DFT results

compound	symmetry	case	method	remark	vacuum work function [eV]
orthorhombic TaRhP	Pnma	(010) face, 3.7 Å film	r2SCAN meta-GGA	-	4.7
Co2PtAl3	P4/mmm	(110) surface, 7.9 Å film	GGA-PBEsol	-	5.0
monoclinic CuInGa3	P2_1/m	(010) face, 7.8 Å film	DFT-LDA	-	4.4
hexagonal La3ZnAl3Si2	P-62m	(10-10) face, 18.7 Å film	HISS	-	2.4
orthorhombic Rh5Si3	Pbam	(010) face, 10.1 Å film	r2SCAN meta-GGA	-	4.3
ScGe	-	(001) film, about 10 Å thick	DFT-LDA	-	3.1
Mg4Au3As	R-3m	(10-10) surface, 6.7 Å film	MS-B86bl	-	3.9
cubic MgNbOsGa	F-43m	(110) face, 6.6 Å film	HISS+SOC	doubtful	4.3
tetragonal BSi2P	I-42d	(110) face, 12.3 Å film	r2SCAN meta-GGA	-	4.9
NiAuIn2	-	(11-20) film, about 8 Å thick, with Sn for the outermost In	GGA-PBEsol	-	4.5
hexagonal La3Pt2NiSn3	P-62m	(10-10) face, 6.6 Å film	r2SCAN+rVV10	-	2.8
rhombohedral V7Fe6	R-3m	(10-11) face, 11.9 Å film	r2SCAN meta-GGA	doubtful	3.9
tetragonal Ni6SnTeSe	I4mm	(100) face, 7.4 Å film	HSE06 hybrid DFT	-	4.6
orthorhombic CrRh	Cmmm	(100) face, 11.4 Å film	r2SCAN+rVV10	-	4.9
SrGaBi	Pnma	(110) surface, 8.4 Å film	PBEsol+D3(BJ)	-	3.4
hexagonal CaMg3	P6_3/mmc	(10-11) face, 7.9 Å film	MS-PBEl	-	3.3